{"formula": "SrAl2ZrO6", "sg": "P4/mmm, No. 123", "case": "at a pressure of 8 GPa", "xc": "PBE", "theoretical lowest direct bandgap [eV]": 2.352}
{"formula": "TaNi2", "sg": "I4/mmm, No. 139", "case": "+2.25% biaxial strain parallel to (100), zero out-of-plane strain", "xc": "PBE", "DOS within ~0.2 eV of E_F [states/eV per atom]": 0.471, "average electron speed at the Fermi level [10⁵ m/s]": 3.940, "strain-induced change in total energy [meV atom⁻¹]": 17.84, "average in-plane stress (tensile positive) [GPa]": 9.300}
{"formula": "Li2PtPdZn4", "sg": "R-3m, No. 166", "case": "-2% uniaxial deformation along [11-20]", "xc": "LDA", "volume [Å^3/atom]": 13.1}
{"formula": "Cd2Zn6SeS5Te2", "sg": "Cmm2", "case": "-1% biaxial strain in the (001) plane", "xc": "Stillinger-Weber (force field)", "strain-induced change in total energy [meV atom⁻¹]": 1.951, "average in-plane stress (tensile positive) [GPa]": -1.329}